## LaAlUO6 in P-31c
r2SCAN results
in-plane electron effective mass m*_ab: 42 m₀
m_e* along c: 35 m₀

## K2PbO3 in Pnma
r2SCAN results
electron effective mass along the a axis: 0.39 m₀
m_e* along c: 0.63 m₀
electron m* (∥ b): 0.64 m₀

## ordered Ba0.5Ca0.5OHCl in P3m1
r2SCAN results
in-plane electron effective mass m*_ab: 0.43 m₀
m_e* along c: 0.48 m₀

## RbReH2Cl8 in P-1
r2SCAN+rVV10 results
conduction-band effective mass at 14° to the b direction: 2.1 m₀
electron eff. mass (17° off the (100) normal): 2.2 m₀